crystal	system	method	remark	result
freestanding (010)-oriented ZrO₂ thin film 6 cation layers thick, cut from the ferroelectric orthorhombic Pca2_1 phase	polar axis c, 2×1 cell, bare, doped with 2 Gd for Zr and 1 O vacancy per 54 Å² cell, dopants in the outermost cation layer	LDA on r²SCAN+rVV10 geometries	not checked against measurements	doping reaction energy (reactant: bixbyite Gd₂O₃, by-product: monoclinic ZrO₂) -0.221 eV per Gd; change in vacuum-level discontinuity on dopant incorporation (surface near the dopants minus remote surface) -1.50 eV
unsupported 6-cation-layer HfO₂ (101) slab cleaved from the tetragonal P42/nmc phase	indexed on a 3.6 × 3.6 × 5.2 Å cell, with 2 H2O taken up on each face, doped with 2 Gd for Hf and 1 O vacancy per 45 Å² cell, dopants in the middle layers	r²SCAN on r²SCAN+rVV10 geometries	not checked against measurements; the doped film is only metastable	doping reaction energy (reactant: bixbyite Gd₂O₃, by-product: monoclinic HfO₂) -0.429 eV per Gd